## Ta2BC in Cmcm
DFT-PBEsol results
volume: 11 Å³/atom

## LaNiIn4 in Cmcm, (1 0 0) surface, non-spin-polarized
r2SCAN+rVV10 results
surface energy γ: 1.1 J m-2

## calcite-type scandium borate in R-3c
r2SCANh results
theoretical energy gap: 5.9 eV

## La3AlO6 in Cmc21
r2SCAN+rVV10 results
static dielectric constant κ: 16

## SrRhBi in Pnma, (100) surface
DFT (r2SCAN) results
E_vac − EF: 3.9 eV

## BaNb4O6 in P4/mmm
anisotropic Eliashberg theory in r2SCAN results
anisotropic Migdal–Eliashberg critical temperature Tc (r²SCAN, SOC-corrected where applicable): 0.0 K

## LaMoGe3 in P63/mmc
anisotropic Eliashberg theory in PBEsol results
critical temperature within the anisotropic Migdal–Eliashberg formalism: 0.5 K

## CuGa2AsTe2 in I-4m2
DFT (r2SCAN) results
K0: 60 GPa

## K2PbIn2O6 in C2/m
AMSET without the carriers' screening of phonons (r2SCAN's bands fitted to HSE06's, with spin-orbit coupling) results
ratio of POP to total scattering rate for electrons in the pristine crystal at T = 900 K: 99 %
AMSET n-type PF_best/PF_worst at 900 K and the optimal doping for the best axis: 2.3
AMSET power factor at 900 K and optimal electron doping along the most favourable axis: 2.6 μW/(cm K²)
electron conductivity σn at 900 K (10¹⁹ electrons/cm³, AMSET): 12 S/cm
μn from AMSET at 900 K and 10¹⁹ electrons/cm³: 8 cm² V⁻¹ s⁻¹

## Na8Au3 in R-3m
r2SCAN+rVV10 results
volume: 23 Å³/atom

## HoPtGe in Pnma
PBEsol with the coupling to phonons results
Sommerfeld coefficient: 4.33 mJ/(mol K²)

## GaSe2 in P-1
r2SCAN+D4 results
total magnetic moment per atom: 0.0 μ_B/atom

## orthorhombic CaMoO3
r2SCAN+U+rVV10 results
K0: 182 GPa

## AgCr3O8 in C2/m
r2SCAN+U+rVV10 results
volume: 13 Å³/atom

## ScNi4Zn in F-43m
DFT (r2SCAN) results
width of the spectral range with hyperbolic behavior: 0.00 eV
CIELAB chroma: 12
CIE 1976 lightness (L*): 83
colour coordinate a*: 3
b* value: 12
minimum plasma energy over polarizations: 4.03 eV

## SrGe2O5 in Cmce
DFT (r2SCAN) results
r2SCAN-BTE κl ∥ a at 300 K: 4.74 W/m·K
b-axis lattice thermal conductivity at 300 K from the Boltzmann transport equation with r2SCAN: 2.75 W/m·K
phonon thermal conductivity along the c axis at 300 K from r2SCAN Boltzmann transport calculations: 1.71 W/m·K
Λ at κ_cum/κL = 0.5 (r2SCAN phonon BTE, 300 K): 7.6 nm
κL (avg., isotopically pure, 300 K, r2SCAN-BTE): 3.09 W/m·K
τ_4ph⁻¹/τ_tot⁻¹ for heat-carrying modes (r2SCAN-BTE, T = 300 K): 15.5 %

## La3Ge7 in Cmmm
DFT (r2SCAN) results
color coordinate difference a* − b*: 0.8

## Al2SiTe in Pna21, (2 1 0) surface
DFT (r2SCAN) results
surface energy γ: 0.7 J m-2

## Ca2Sc2Pb2O in I4/mmm
DFT (r2SCAN) results
D_calc: 6.07 g/cm3
energy above the convex hull of competing phases: -44 meV/atom
E_coh: 4.43 eV atom⁻¹
total DOS at the Fermi energy: 0.11 per eV per atom

## Y4Ga4O11 in P1
r2SCAN+rVV10 results
D_calc: 6.14 g/cm3
energy above the convex hull of competing phases: 132 meV/atom
E_coh: 6.13 eV atom⁻¹

## InSiTe3 in R-3, wavelength: 980, thickness: 1500, diameter: 20, bias: 2, gap: HSE06, bands: hse06
AMSET (on HSE06's bands) results
electron mobility in the photodiode: 83.2 cm² V⁻¹ s⁻¹
photodiode hole mobility μh: 129.4 cm² V⁻¹ s⁻¹

## MoCl3 (molybdenum trichloride) in P63/mcm, (11-20) surface
r2SCAN+U+rVV10 results
surface energy γ: 0.1 J m-2

## Zr3Ag4Zn2 in Cccm, (0 1 0) surface
r2SCAN+rVV10 results
surface energy γ: 1.9 J m-2

## Mg4GeN4 in P-1
DFT (r2SCAN) results
volume: 12 Å³/atom

## Mn5Si3-type Zr5Si3 in P63/mcm
DFT (r2SCAN) results
ρ(300 K) for 8 nm × 8 nm wire (r2SCAN, SOC-corrected where applicable): 34.0 μΩ cm
Drude relaxation time at 300 K (r2SCAN, with any spin-orbit correction): 16.2 fs
phonon-limited resistivity at 77 K from the Ziman formula (r2SCAN, including any spin-orbit correction): 5.12 μΩ cm
Drude plasma frequency from r2SCAN, SOC-corrected where applicable: 2.80 eV
phonon-limited TCR at 300 K: 0.374 % per K
maximum-to-minimum directional resistivity ratio from r2SCAN with any spin-orbit coupling correction: 2.03

## Mn2VO5 in Pnma, temperature: 300
Boltzmann equation in r2SCAN+U results
average phonon linewidth-to-frequency ratio at 300 K from the Boltzmann transport equation with r2SCAN+U: 3.70 %
coherence fraction κC/κL at 300 K (r2SCAN+U, BTE): 25.70 %

## Ce3Al in Pm-3m
DFT (r2SCAN) results
G: 33 GPa
modulus of elasticity in tension: 77 GPa

## PtSbTe in P213
the bands' velocities (r2SCAN, with PBEsol's spin-orbit correction) results
Drude plasma frequency from r2SCAN, SOC-corrected where applicable: 3.84 eV

## Sc6Ru5Ag in P-3m1
DFT (r2SCAN) results
volume: 17 Å³/atom

## Tl2CeCu2S4 in C2/m
hybrid DFT (HSE06) results
volume: 23 Å³/atom

## CsTmCdTe3 in Cmcm
hybrid DFT (HSE06) results
remark: 4f levels left out
theoretical minimum vertical gap between the valence and conduction bands: 2.27 eV
observed: band gap = 2.01 eV (orthorhombic)

## LaPtGa3 in I-4m2
r2SCAN, from the optical spectrum results
conduction-electron plasma energy: 4.94 eV